Computed values

In at the Si site with added H near the SiO2/Si(001) interface, interface structure 3, depth in Si = 3.4 Å, relative to interface 1; HISS (remark: one site in one model; one charge is only metastable; the passivant doesn't stay bonded at the defect; its rebonding leaves an atom further out short of a bond; its depth differs with its charge; the same calculation in HSE06 missed its lab check); trap energy E_T − E_V for the 0/-1 transition, referenced to the Si valence band: 2.03 eV; trap energy E_T − E_V for the 0/-2 transition, referenced to the Si valence band: 1.74 eV; trap energy E_T − E_V for the -1/-2 transition, referenced to the Si valence band: 1.44 eV